Simulation summary

compound	space group	functional	result
Fe3CrSb2(PO4)6	R3	r²SCAN+U	Sb 5p orbital occupancy per atom 1.3; band center ε_5p − E$_{VBM}$ of occupied Sb states -4.67 eV; P 3p orbital occupancy per atom 1.0; band center ε_3p − E$_{VBM}$ of occupied P states -5.55 eV; O 2p orbital occupancy per atom 5.1; band center ε_2p − E$_{VBM}$ of occupied O states -3.47 eV
tetragonal Ca3 Pu1 S4	P4/mmm	r²SCAN	Pu 6d orbital occupancy per atom 2.1; Pu 5f orbital occupancy per atom 5.6; occupied Pu 5f band centre relative to E$_{F}$ -0.75 eV; S 3p orbital occupancy per atom 5.1; occupied S 3p band centre relative to E$_{F}$ -4.31 eV
Ca6Ag5Bi	Immm	r²SCAN	Ag 4d orbital occupancy per atom 9.9; occupied Ag 4d band centre relative to E$_{F}$ -4.95 eV; Bi 6s orbital occupancy per atom 1.9; occupied Bi 6s band centre relative to E$_{F}$ -11.10 eV; Bi 6p orbital occupancy per atom 4.8; occupied Bi 6p band centre relative to E$_{F}$ -2.40 eV
monoclinic Bi1 In1 S2	P2$_{1}$/m	r²SCAN+rVV10	Bi 6s orbital occupancy per atom 1.9; band center ε_6s − E$_{VBM}$ of occupied Bi states -10.69 eV; Bi 6p orbital occupancy per atom 2.4; In 5s orbital occupancy per atom 1.3; band center ε_5s − E$_{VBM}$ of occupied In states -4.63 eV; In 5p orbital occupancy per atom 1.5
trigonal O2 S1 Sr2 Te1 Zn2	P3m1	r²SCAN	Zn 3d orbital occupancy per atom 10; band center ε_3d − E$_{VBM}$ of occupied Zn states -6.93 eV; O 2p orbital occupancy per atom 5.4; band center ε_2p − E$_{VBM}$ of occupied O states -2.78 eV; Te 5s orbital occupancy per atom 1.9; band center ε_5s − E$_{VBM}$ of occupied Te states -11.23 eV
rhombohedral Ag1 Cl6 Na1 Sn2	R3	r²SCAN+rVV10	Ag 4d orbital occupancy per atom 9.9; band center ε_4d − E$_{VBM}$ of occupied Ag states -1.49 eV; Sn 5s orbital occupancy per atom 1.9; band center ε_5s − E$_{VBM}$ of occupied Sn states -4.41 eV; Sn 5p orbital occupancy per atom 1.4; Cl 3p orbital occupancy per atom 5.5
CaLa3Sb4	Pm-3m	r²SCAN+rVV10	La 5d orbital occupancy per atom 2.0; La 4f orbital occupancy per atom 0.1; occupied La 4f band centre relative to E$_{F}$ -0.70 eV; Sb 5s orbital occupancy per atom 1.6; occupied Sb 5s band centre relative to E$_{F}$ -7.99 eV; Sb 5p orbital occupancy per atom 4.0
rhombohedral Cu3 In1 Sc4	R$\bar{3}$m	r²SCAN	In 5p orbital occupancy per atom 3.0; occupied In 5p band centre relative to E$_{F}$ -2.30 eV
orthorhombic Al2 Au4 Zr1	Pnma	r²SCAN	Zr 4d orbital occupancy per atom 3.1; occupied Zr 4d band centre relative to E$_{F}$ -2.41 eV; Au 5d orbital occupancy per atom 9.6; occupied Au 5d band centre relative to E$_{F}$ -5.35 eV; Al 3p orbital occupancy per atom 2.6; occupied Al 3p band centre relative to E$_{F}$ -3.96 eV
tetragonal Ag2 Pt1 Sc1	I4/mmm	r²SCAN	Sc 3d orbital occupancy per atom 1.9; occupied Sc 3d band centre relative to E$_{F}$ -2.87 eV; Pt 5d orbital occupancy per atom 9.1; occupied Pt 5d band centre relative to E$_{F}$ -3.37 eV; Ag 4d orbital occupancy per atom 9.8; occupied Ag 4d band centre relative to E$_{F}$ -5.27 eV
tetragonal Ca1 Cu9 Zn2	I4$_{1}$/amd	r²SCAN	Cu 3d orbital occupancy per atom 9.8; occupied Cu 3d band centre relative to E$_{F}$ -3.11 eV; Zn 3d orbital occupancy per atom 10; occupied Zn 3d band centre relative to E$_{F}$ -7.70 eV
V2AtCl5	Pm	r²SCAN+U+rVV10	V 3d orbital occupancy per atom 3.5; band center ε_3d − E$_{VBM}$ of occupied V states -2.11 eV; At 6p orbital occupancy per atom 5.1; band center ε_6p − E$_{VBM}$ of occupied At states -1.12 eV; Cl 3p orbital occupancy per atom 5.4; band center ε_3p − E$_{VBM}$ of occupied Cl states -3.01 eV
monoclinic Ag1 Pd1 Sr3	P2$_{1}$/c	r²SCAN	Pd 4d orbital occupancy per atom 9.7; occupied Pd 4d band centre relative to E$_{F}$ -2.65 eV; Ag 4d orbital occupancy per atom 9.9; occupied Ag 4d band centre relative to E$_{F}$ -5.15 eV
α-(UO$_{2}$)$_{2}$(C$_{2}$O$_{4}$)(OH)$_{2}$·2H$_{2}$O	-	r²SCAN+rVV10	C 2p orbital occupancy per atom 1.8; band center ε_2p − E$_{VBM}$ of occupied C states -6.23 eV; O 2p orbital occupancy per atom 4.6; band center ε_2p − E$_{VBM}$ of occupied O states -2.88 eV
monoclinic C$_{11}$H$_{14}$BCoF$_{4}$	Cc	r²SCAN+rVV10	Co 3d orbital occupancy per atom 7.5; band center ε_3d − E$_{VBM}$ of occupied Co states -1.05 eV; B 2p orbital occupancy per atom 0.8; band center ε_2p − E$_{VBM}$ of occupied B states -6.48 eV; C 2p orbital occupancy per atom 2.9; band center ε_2p − E$_{VBM}$ of occupied C states -4.62 eV
K5Tl3O	Cmcm	r²SCAN	K 3p orbital occupancy per atom 5.9; band center ε_3p − E$_{VBM}$ of occupied K states -15.24 eV; Tl 6s orbital occupancy per atom 1.5; band center ε_6s − E$_{VBM}$ of occupied Tl states -5.82 eV; Tl 6p orbital occupancy per atom 2.0; band center ε_6p − E$_{VBM}$ of occupied Tl states -1.35 eV
KCuZnS2	Cmme	r²SCAN	S 3p orbital occupancy per atom 5.2; band center ε_3p − E$_{VBM}$ of occupied S states -2.96 eV
monoclinic Mg6 Pt5 Zn1	P2/m	r²SCAN	Pt 5d orbital occupancy per atom 9.4; occupied Pt 5d band centre relative to E$_{F}$ -3.44 eV; Zn 3d orbital occupancy per atom 10; occupied Zn 3d band centre relative to E$_{F}$ -7.76 eV
GaSe	P-6m2	r²SCAN+rVV10	Ga 4s orbital occupancy per atom 1.1; band center ε_4s − E$_{VBM}$ of occupied Ga states -6.90 eV; Ga 4p orbital occupancy per atom 1.8; Se 4p orbital occupancy per atom 4.4; band center ε_4p − E$_{VBM}$ of occupied Se states -3.31 eV
BaYAuTe2S	Cmcm	r²SCAN+rVV10	Ba 5p orbital occupancy per atom 6.0; band center ε_5p − E$_{VBM}$ of occupied Ba states -13.44 eV; Y 4d orbital occupancy per atom 1.9; Au 5d orbital occupancy per atom 9.7; band center ε_5d − E$_{VBM}$ of occupied Au states -4.15 eV; Te 5s orbital occupancy per atom 1.8
monoclinic Ba2 Ga2 Sn3	C2/m	r²SCAN	Ba 5p orbital occupancy per atom 6.0; occupied Ba 5p band centre relative to E$_{F}$ -13.90 eV; Ga 4s orbital occupancy per atom 1.2; occupied Ga 4s band centre relative to E$_{F}$ -6.60 eV; Ga 4p orbital occupancy per atom 2.4; occupied Ga 4p band centre relative to E$_{F}$ -3.26 eV
monoclinic C$_{11}$H$_{13}$BrO$_{2}$Se	Cc	r²SCAN+rVV10	Se 4p orbital occupancy per atom 3.9; band center ε_4p − E$_{VBM}$ of occupied Se states -2.74 eV; Br 4p orbital occupancy per atom 5.1; band center ε_4p − E$_{VBM}$ of occupied Br states -2.84 eV
tetragonal Ca1 N1 Sb1 Sr2	P4/mmm	r²SCAN+rVV10	Sb 5s orbital occupancy per atom 1.8; band center ε_5s − E$_{VBM}$ of occupied Sb states -8.72 eV; Sb 5p orbital occupancy per atom 4.9; band center ε_5p − E$_{VBM}$ of occupied Sb states -1.89 eV; N 2p orbital occupancy per atom 4.9; band center ε_2p − E$_{VBM}$ of occupied N states -1.37 eV
LaCo6Ge6	P6/mmm	r²SCAN	Ge 4s orbital occupancy per atom 1.4; occupied Ge 4s band centre relative to E$_{F}$ -9.09 eV; Ge 4p orbital occupancy per atom 2.8; occupied Ge 4p band centre relative to E$_{F}$ -3.99 eV
tetragonal Ge2 La1 Mg1 Rh1	I$\bar{4}$m2	r²SCAN	La 5d orbital occupancy per atom 2.2; occupied La 5d band centre relative to E$_{F}$ -2.26 eV; La 4f orbital occupancy per atom 0.2; occupied La 4f band centre relative to E$_{F}$ -1.67 eV; Rh 4d orbital occupancy per atom 8.5; occupied Rh 4d band centre relative to E$_{F}$ -2.09 eV
Au5GaAl	Imma	r²SCAN	Au 5d orbital occupancy per atom 9.7; occupied Au 5d band centre relative to E$_{F}$ -4.85 eV; Ga 4s orbital occupancy per atom 1.4; occupied Ga 4s band centre relative to E$_{F}$ -6.32 eV; Ga 4p orbital occupancy per atom 2.2; occupied Ga 4p band centre relative to E$_{F}$ -4.03 eV
monoclinic Ba1 Eu2 F8	C2/m	r²SCAN	Ba 5p orbital occupancy per atom 5.9; band center ε_5p − E$_{VBM}$ of occupied Ba states -9.71 eV; Eu 5d orbital occupancy per atom 0.9; band center ε_5d − E$_{VBM}$ of occupied Eu states -3.38 eV; Eu 4f orbital occupancy per atom 6.1; band center ε_4f − E$_{VBM}$ of occupied Eu states -0.54 eV
monoclinic Al9 Ca2 Pt3	C2/c	r²SCAN	Pt 5d orbital occupancy per atom 9.0; occupied Pt 5d band centre relative to E$_{F}$ -4.59 eV; Al 3p orbital occupancy per atom 2.3; occupied Al 3p band centre relative to E$_{F}$ -3.72 eV
Mn2Sb2O7	P3121	r²SCAN+U	O 2p orbital occupancy per atom 5.1; band center ε_2p − E$_{VBM}$ of occupied O states -3.99 eV
monoclinic C3 Ta2 Ti4 Zn3	C2/c	r²SCAN	Ti 3d orbital occupancy per atom 2.9; occupied Ti 3d band centre relative to E$_{F}$ -2.21 eV; Ta 5d orbital occupancy per atom 4.1; occupied Ta 5d band centre relative to E$_{F}$ -2.90 eV; Zn 3d orbital occupancy per atom 9.9; occupied Zn 3d band centre relative to E$_{F}$ -6.85 eV
C4H5IN4O2	P-1	r²SCAN+rVV10	N 2p orbital occupancy per atom 2.7; band center ε_2p − E$_{VBM}$ of occupied N states -5.03 eV; I 5p orbital occupancy per atom 4.7; band center ε_5p − E$_{VBM}$ of occupied I states -1.26 eV
tetragonal Co4 Ge2 Sc1 Sn4	I$\bar{4}$2m	r²SCAN	Sn 5p orbital occupancy per atom 2.7; occupied Sn 5p band centre relative to E$_{F}$ -4.03 eV; Ge 4s orbital occupancy per atom 1.5; occupied Ge 4s band centre relative to E$_{F}$ -9.32 eV; Ge 4p orbital occupancy per atom 2.9; occupied Ge 4p band centre relative to E$_{F}$ -4.11 eV